Computed values

According to DD-PBE0, Cl on O's site in amorphous InGaZnO4 (at an O site originally bonded to Ga at 1.83 Å, In at 2.11 Å, In at 2.18 Å, In at 2.27 Å) (remark: a learned potential made the glass; not checked against measurements; one site in one model; a lower form of another sort isn't counted) has a Fermi level, counted upwards from the conduction band minimum, at which the ion takes two electrons and parts into a neutral O vacancy and a distant ion (charge +1) of -0.79 eV.
According to HSE06 on r²SCAN geometries, (001) cleavage of O$_2$Si in P4$_2$/mnm (rutile-type structure, cut between atomic planes 1.33 Å apart, with Si and O outermost on both sides) (remark: not checked against measurements; may depend on the slab's thickness) has a relaxed W$_{sep}$ (1×1 cell, total for the two surfaces) of 5.68 J m-2.
According to PBEsol on rescaled r²SCAN geometries, an excess boron atom in a-Ti$_{60}$Ni$_{40}$ (mean over cells, without zero-point energy) (remark: not checked against measurements; the chain of hops may not join up in DFT; a learned potential made the glass) has a Q$_{perm}$ per atom, from α-rhombohedral B of 0.33 eV.
At the r²SCAN+rVV10 level, tetragonal (P42/nmc) Hf0.5Zr0.5O2 with Sr on 6.25% of the cation sites and Nb on 12.5% of the cation sites (stress-free, one quasi-random Hf13Zr13Nb4Sr2O64 cell) (remark: the tetragonal cell is distorted, and is tetragonal only on average) shows an average QTAIM atomic charge of Nb of 2.86 e, an average QTAIM atomic charge of Hf of 2.73 e, an average QTAIM atomic charge of Zr of 2.69 e, an average QTAIM atomic charge of Sr of 1.60 e and an average QTAIM atomic charge of O of -1.33 e.
According to optB88-vdW//rev-vdW-DF2, the reaction Pt(MeCp)(CH3)3* + O* → Pt(cyclo[C(CH2)CHCHCHCH])(CH3)3* + OH* on Pt(111) (remark: the same calculation in rev-vdW-DF2 missed its lab check) has an E$_a$ relative to separately adsorbed reactants of 0.78 eV.
According to transition-state theory on rev-vdW-DF2//r²SCAN+rVV10, the etch step (*Si)GeF3 + HF(g) + H2O(g) → *SiH + GeF4(g) + H2O(g) (HF breaking the last Ge-Si back bond, with H2O as the proton's relay; once the site has reacted with 2 HF) on Si0.5Ge0.5(100)-(2×1), with one H on each dimer atom (at the Ge that starts bonded to F at 1.73, F at 1.75, F at 1.75 and Si at 2.39 Å, whose 2.39 Å bond breaks, 1.22 nm² cell) (remark: r2SCAN+rVV10 missed its lab check on barriers; a lower path may exist; one random arrangement of the alloy) has a base-10 logarithm of the first-order rate constant in s⁻¹ for reaction of the adsorbed reactant at 25 °C of -25.9, a base-10 logarithm of the first-order rate constant in s⁻¹ for reaction of the adsorbed reactant at 250 °C of -10.2 and a base-10 logarithm of the first-order rate constant in s⁻¹ for reaction of the adsorbed reactant at 600 °C of -1.9.
According to DFT-PBEsol, Ti diffusion along the Σ5 (310)[001] symmetric tilt grain boundary in fcc Ir (remark: the same calculation in r2SCAN missed its lab check; may depend on the cell's width) has a migration energy of the Ti interstitial or interstitialcy along [1-30] of 0.99 eV.
According to r²SCAN+rVV10, an adsorbed Co monomer on Cu(100) with a quarter monolayer of Co alloyed into the top layer (remark: this method missed its lab check on metal adatoms; the added element's arrangement is assumed) has an adsorption energy relative to the free atom (negative = bound) of -3.556 eV.
At the DFT (LDA) level, Zn-W co-doped h-BN-like GaN (25% Zn, 8.33% W of cation sites), constrained to be planar (stress-free, one quasi-random Ga32Zn12W4N48 cell) (remark: not checked against measurements; a structure has almost no gap, so the k-mesh may be too coarse) shows a relative energy with respect to the wurtzite phase of 326.9 meV per formula unit.
According to RPBE//r²SCAN+rVV10, a reconstructed, initially bare β-Si$_3$N$_4$(0001) surface with 2.7 HF/nm² adsorbed (1.50 nm² cell) (remark: a rebuilt layer, which a real surface needn't reach) has a shift of the vacuum level from the unmodified surface, relative to the potential deep in the slab of -0.44 eV.
According to r²SCAN+rVV10, the band of the in-plane vibration of H bonded to three Mo (mixed with the up-and-down vibration of H bonded to three Mo; the higher in wavenumber of 2 such; one mode per cell) at the reacting site after the step Et* → CH2=CH2* + H* (earlier: Et is adsorbed alone) on clean Mo(110) (1.1 nm² cell) (remark: the product may have lower forms) has a band composition (share of the assigned motion) of 79 %.
At the r²SCAN with HSE06 band edges level, Si-site Sn (Sn$_{Si}$) in zircon (O$_4$SiZr) (in the growth that favours it most, with chemical potentials relative to the elements of -3.41 eV for Sn and -7.11 eV for Si) (remark: not converged with the cell's size; not checked against measurements) shows a formation energy at the VBM for charge state 0 of 2.53 eV, a formation energy at the VBM for charge state -1 of 7.82 eV, a formation energy at the VBM for charge state -2 of 12.85 eV and a midgap formation energy of 2.53 eV.
According to PBEsol ΔSCF on r²SCAN+rVV10 geometries, an Al atom (in CH3Al; bonded to C, and to 3 Al of the surface) of the adsorbed product of the step AlMe2* → AlMe* + Me* (earlier: AlMe3 monomer dissociates at its bond to Me) on clean Al(111) (coverage 0.91 per nm²) (remark: not checked against measurements; the product may have lower forms) has a core-level Al 2p3/2 binding-energy shift (relative to Al bonded to 3 C in gaseous AlMe3, after adding the adsorbate-free surface's work function) of -2.68 eV.
At the ωB97M-V//ωB97X-D3(BJ) level, the gas-phase dissociative electron attachment e⁻ + SeCl(NEt2) → SeCl⁻ + NEt2 (remark: not checked against measurements) shows a thermodynamic energy threshold E$_{thr}$ at 0 K of -0.12 eV.
According to binary-encounter-Bethe (BEB) theory on G0W0 levels//ωB97X-D3(BJ), gaseous Zr(OtBu)3 (name: tris(tert-butoxo)zirconium) (remark: not checked against measurements) has an electron-impact TICS at 50 eV of 43.6 Å², an electron-impact TICS at 70 eV of 46.2 Å², an electron-impact TICS at 100 eV of 45.1 Å², an electron-impact TICS at 200 eV of 35.9 Å², an electron-impact TICS at 500 eV of 21.1 Å² and an electron-impact TICS at 1000 eV of 12.8 Å².
According to RPBE on r²SCAN geometries, Re dissolved in Al$_3$Nb in I4/mmm (rich limits set by the pure elements or spontaneous vacancies, ignoring other compounds) (remark: the same calculation in r2SCAN missed its lab check; this route is in doubt) has an equilibrium activation energy Q for diffusion via Al vacancies in the Nb-rich limit, measured from its lowest-energy site of 2.44 eV and an equilibrium E$_a$ for Al-vacancy-assisted diffusion from the ground-state site, Al-rich of 5.23 eV.
According to optB86b-vdW on r²SCAN geometries, Re diffusion via vacancies in N$_3$Nb$_4$ in I4/mmm (on Nb's site, paired with a vacancy of Nb) (remark: the same calculation in r2SCAN missed its lab check) has an extrinsic diffusion activation energy (fixed vacancy concentration) of 3.42 eV.
According to RPBE//rev-vdW-DF2, 5 Ti(N(CH$_3$)$_2$)4 + 3 SiCl$_4$ → Ti$_5$Si$_3$ + 20 CH$_3$NCH$_2$ + 4 H$_2$ + 12 HCl (Ti$_5$Si$_3$ solid, all other species gaseous) (remark: this method missed its lab check, putting depositions too far uphill) has a ΔE$_{rxn}$ (electronic) of 29.94 eV, a thermodynamic driving force as ΔG of reaction at 200 °C, each gas at 1 bar of 7.29 eV, a thermodynamic driving force as ΔG of reaction at 300 °C, each gas at 1 bar of 3.26 eV and a thermodynamic driving force as ΔG of reaction at 400 °C, each gas at 1 bar of -0.78 eV.
According to rev-vdW-DF2, an ordered monolayer of the carboxylic acid C7H5F9O2 (R-COOH → RCOO* + H*, R = 1H,1H,2H,2H-perfluorohexyl, H* on a surface anion) on uncoated wurtzite-phase ZnO (10-10) (2.98 molecules per nm², 1 per cell) has a tail gauche bond count of 0 per cell, a mean number of adsorbate–substrate bonds of 2 per molecule and an average length of the bonds between the molecule's oxygen and surface zinc of 2.01 angstrom.
At the DFT-r2SCAN level, Al-site Fe (Fe$_{Al}$) in Al$_2$Pt in Fm-3m shows a Fe Bader charge of 0.67 e, a local magnetic moment on Fe of 3.18 Bohr magnetons, a relaxation volume of -1.2 Å³, a minimum Fe-Pt distance of 2.54 angstrom and a minimum Fe-Al distance of 2.96 angstrom.
At the HSE06 (partly with r²SCAN force constants) + T-matrix and Boltzmann transport level, an interstitial Zn atom (Zn$_{i}$) in cubic AlP (charge +2, no free-carrier scattering, 1e20 defects/cm³) (remark: the same calculation in r2SCAN missed its lab check on dopants that give free carriers; the defect's scattering is probably a little low) shows a mean defect scattering rate of 1 THz phonons of 0.25 ns⁻¹, a mean defect scattering rate of 1.5 THz phonons of 1.8 ns⁻¹, a mean defect scattering rate of 2 THz phonons of 9.7 ns⁻¹, a mean defect scattering rate of 3 THz phonons of 180 ns⁻¹, a mean defect scattering rate of 4 THz phonons of 130 ns⁻¹ and a mean defect scattering rate of 6 THz phonons of 140 ns⁻¹.
According to r²SCAN+rVV10//rev-vdW-DF2, the elementary step CH$_3$CH(CH$_2$)NCHCNC(CH$_3$)CH$_3$* → CH$_3$CH(CH)NCHCNC(CH$_3$)CH$_3$* + H* at the Co/Si-terminated (110) surface of CoSi$_2$ (remark: the same calculation in rev-vdW-DF2 missed its lab check) has an E$_{TS}$ − E$_{IS}$, with the adsorbed reactant as initial state of 0.49 eV.
At the RPBE at r²SCAN's lattice level, Hf-site W complexed with an interstitial H atom (W$_{Hf}$–H$_{i}$) in ordered Hf$_{0.5}$Zr$_{0.5}$O$_2$ in Pc (polar orthorhombic phase, Hf and Zr in alternate (001) planes, charge -2, C1 symmetry, local vibrational mode: the 3rd highest of 3) (remark: may lie within the host's longitudinal optical band) shows a harmonic wavenumber of 770 cm-1.
According to r²SCAN-D4//ωB97X-D3(BJ), the bimolecular oxidative-addition reaction between PtCl2(CO)2(g) and Cl2(g) producing PtCl4(CO)2(g) (remark: the same calculation in ωB97M-V missed its lab check on transition metals' reaction enthalpies; the path may end in a higher isomer of the product) has a Δ$_r$H(298 K) of -25.0 kJ/mol.
At the HSE06 on r²SCAN geometries level, an O atom (bonded to 3 In at 2.03 to 2.14 Å) in amorphous In-Ga oxide (In:Ga = 1:2) (defect-free, quenched sample 7) (remark: such values missed their lab check; a learned potential made the glass) shows an electric quadrupole coupling constant C_Q of the O-17 nucleus of 4.83 MHz.
At the G0W0@ωB97X-D3(BJ)//ωB97X-D3(BJ) level, gaseous IrO2Br2 (name: dibromodioxoiridium) (remark: not checked against measurements) shows an IE of occupied level 13, numbered from the top with degenerate levels merged of 13.3 eV, an IE of occupied level 14, numbered from the top with degenerate levels merged of 14.1 eV, an IE of occupied level 15, numbered from the top with degenerate levels merged of 14.9 eV, an IE of occupied level 16, numbered from the top with degenerate levels merged of 15.1 eV, an IE of occupied level 17, numbered from the top with degenerate levels merged of 15.3 eV and an IE of occupied level 18, numbered from the top with degenerate levels merged of 16.1 eV.
According to r²SCAN ΔSCF on r²SCAN+rVV10 geometries, a C atom (bonded to 3 H and N; one of 8 alike) of intact adsorbed Ti(NMe2)4 on bare C54-TiSi2(001) (coverage 0.64 per nm²) (remark: not checked against measurements; the thin slab distorts; the surface is metastable, as it has a lower form; partly dissociated, with a bond stretched by over 18%) has a core-level C 1s binding-energy shift (relative to C bonded to 3 H and N in gaseous Ti(NMe2)4, a mean over 8 such atoms, after adding the adsorbate-free surface's work function) of -1.57 eV, an initial-state part of the C 1s shift (relative to C bonded to 3 H and N in gaseous Ti(NMe2)4, a mean over 8 such atoms, after adding the adsorbate-free surface's work function) of 0.49 eV and a final-state (screening) part of the C 1s shift (relative to C bonded to 3 H and N in gaseous Ti(NMe2)4, a mean over 8 such atoms, after adding the adsorbate-free surface's work function) of -2.06 eV.
At the rev-vdW-DF2 level, Ta in place of one Ni atom in the top plane of the ferromagnetic Ni(100) surface (remark: this method missed its lab check on pure metals) shows a formation energy of substitutional Ta on the Ni site, referenced to solid Ta and ferromagnetic solid Ni of -0.73 eV and a ΔE$_{seg}$ (this site minus the equivalent site at 5.2 Å depth) of 0.28 eV.
At the PBEsol ΔSCF on r²SCAN+rVV10 geometries level, an Al atom (in CH3AlCl; bonded to C and Cl, and to 3 O of the surface) of the adsorbed product of the step O-H* + AlMe2Cl → O-AlMeCl* + CH4 on amorphous Ta2O5 with 4.7 OH per nm² (coverage 0.79 per nm²) (remark: not checked against measurements; one small patch, and a learned potential made the glass; the surface is metastable, as it has a lower form; the product may have lower forms) shows a ΔE$_B$(Al 2p3/2) relative to gaseous Me2AlCl (reference Al bound to 2 C and Cl) of -2.08 eV.
At the HSE06-D3//r²SCAN+rVV10 level, MeOH adsorbed on bare amorphous HfO2 (coverage 0.84 per nm², reacted: split into CH3O (on Hf) and H (on O), 1 O-H bond opened) (remark: not checked against measurements; one small patch, and a learned potential made the glass; other products may be lower) shows a reactive adsorption energy relative to the gas-phase molecule (negative = exothermic) of -2.30 eV.
According to ωB97M-V/C-PCM//B3LYP-D4, the aqueous cleavage of the Si-O bond of Si(SiH3)3-OH (a cluster model of silicon) by water (helped by H3PO4) (3 further explicit waters, etchant at 1 mol/L, direct path with no adduct) (remark: this method missed its lab check) has a ΔG‡ at 25 °C (maximum rise in G from the reactants or any prior minimum) of 80.2 kJ/mol and a log10 of the pseudo-first-order Eyring rate constant per bond in s⁻¹ at 25 °C and 1 mol/L etchant of -1.3.
According to rev-vdW-DF2, H abstraction from CH$_3$OH* forming CH$_2$OH* and H* on Ru(10-15) functionalized with 1.8 acac per nm² (1.69 nm² cell, acac: acetylacetonate) (remark: this method missed its lab check on clean surfaces' barriers; the clean surface's cell may differ in width) has a TS energy shift, covered minus clean surface, gas-referenced of -0.02 eV.